DFT results

[hybrid DFT (HSE06)] H interstitial in the interfacial region of Al₂O₃ on In-terminated (001) InP, 6.1 Å into the InP from interface 2, the lower cation-terminated (001) face of InP against Al2O3, bonded to 1 P at charge +1, bonded to 1 In at charge -1 (remark: one site in one model; a metastable level; its depth differs with its charge; this method missed its lab check): defect transition level (0/-1) above E_V of InP = 1.08 eV, CTL (0/-1) depth below the InP CBM = 0.24 eV, thermodynamic charge-state transition energy (0/-1) measured from the valence band top of amorphous Al₂O₃ = 2.33 eV, energy from the 0/-1 transition level up to the amorphous Al₂O₃ CBM = 3.10 eV